Calculated properties

compound, theory, remark, result
amorphous Bi50Ta34Zr16 oxide, r2SCAN+rVV10, a learned potential made the glass, mass per unit volume 7.942 g/cm³; E 68.7 GPa; cation coordination number (mean) 5.81; avg. bond length 2.178 Å; formation energy relative to the pure elements -2.42 eV/atom
amorphous Ge22Si19Te59, a learned potential, -, density (d) 4.671 g/cm³; atomic number density 29.12 atoms/nm³; MCN 2.846
amorphous As40Se48Te12, a learned potential, -, density (d) 4.475 g/cm³; atomic number density 32.40 atoms/nm³; MCN 2.413
amorphous Si46Al30Ca24 oxynitride with 30% N, r2SCAN+rVV10, a learned potential made the glass, mass per unit volume 2.883 g/cm³; E 120 GPa; cation coordination number (mean) 4.62; avg. bond length 1.968 Å; formation energy relative to the pure elements -2.56 eV/atom
"a-Ge-Se-Si (40 at.% Se and 10 at.% Si, balance Ge)", r2SCAN+rVV10, a learned potential made the glass, mass per unit volume 4.552 g/cm³; E 42.1 GPa; average coordination number Z 3.19; avg. bond length 2.438 Å; formation energy relative to the pure elements -0.0834 eV/atom
Ni0.66W0.19B0.15 amorphous alloy, r²SCAN, a learned potential made the glass, mass per unit volume 11.53 g/cm³; average coordination number Z 12.1; avg. bond length 2.474 Å; formation energy relative to the pure elements 0.0150 eV/atom
W0.58Co0.27Ta0.15 amorphous alloy, r²SCAN, a learned potential made the glass, mass per unit volume 16.53 g/cm³; average coordination number Z 12.7; avg. bond length 2.798 Å; formation energy relative to the pure elements 0.274 eV/atom
Fe0.42Co0.34B0.24 amorphous alloy, r²SCAN, a learned potential made the glass, mass per unit volume 7.700 g/cm³; average coordination number Z 12.2; avg. bond length 2.428 Å; formation energy relative to the pure elements -0.0127 eV/atom
"amorphous zirconium lanthanum hafnium oxynitride (La/(Zr+La+Hf) = 0.36, Hf/(Zr+La+Hf) = 0.27, N/(N+O) = 0.1)", r2SCAN+rVV10, a learned potential made the glass, mass per unit volume 6.729 g/cm³; E 110 GPa; cation coordination number (mean) 6.34; avg. bond length 2.258 Å; formation energy relative to the pure elements -3.50 eV/atom
Zr0.72B0.28 amorphous alloy, r²SCAN, a learned potential made the glass, mass per unit volume 6.201 g/cm³; average coordination number Z 11.5; avg. bond length 2.940 Å; formation energy relative to the pure elements -0.183 eV/atom
Co0.57Fe0.19B0.24 amorphous alloy, r²SCAN, a learned potential made the glass, mass per unit volume 8.001 g/cm³; average coordination number Z 12.1; avg. bond length 2.400 Å; formation energy relative to the pure elements -0.000484 eV/atom
amorphous Ti56Ni32Fe12, r²SCAN, a learned potential made the glass, mass per unit volume 6.182 g/cm³; average coordination number Z 12.4; avg. bond length 2.722 Å; formation energy relative to the pure elements -0.174 eV/atom
amorphous Si80K20 oxide, r2SCAN+rVV10, a learned potential made the glass, mass per unit volume 2.300 g/cm³; E 56.1 GPa; cation coordination number (mean) 4.63; avg. bond length 2.021 Å; formation energy relative to the pure elements -2.91 eV/atom
amorphous Co42Fe42Ta16, r²SCAN, a learned potential made the glass, mass per unit volume 10.30 g/cm³; average coordination number Z 12.7; avg. bond length 2.616 Å; formation energy relative to the pure elements 0.0610 eV/atom
a-Si0.54Na0.3B0.16O1.47, r2SCAN+rVV10, a learned potential made the glass, mass per unit volume 2.264 g/cm³; E 44.6 GPa; cation coordination number (mean) 4.13; avg. bond length 1.879 Å; formation energy relative to the pure elements -2.74 eV/atom
a-Ge0.13Si0.2S0.67, a learned potential, -, density (d) 1.841 g/cm³; atomic number density 30.34 atoms/nm³; MCN 2.678